First-principles data

We ran HSE03 on SnGeSb2Te5 (R3m) and found that its computed smallest direct gap is 0.214 eV. When SiS2-type beryllium chloride (under biaxial strain of +2.4% in the (001) plane) is calculated with rVV10, the electron effective mass is 0.42 m_e. When ordered Cd0.8Zn0.2Se (I-4m2) ([001] axis strained uniaxially by +0.8%) is calculated with Stillinger-Weber (force field), the volume is 26.7 Å³/atom. We ran PBE+D3(BJ) on Sn3S5Se (P3m1) ([0001] axis strained uniaxially by +1.5%) and found that its mean transverse strain is -0.130 %.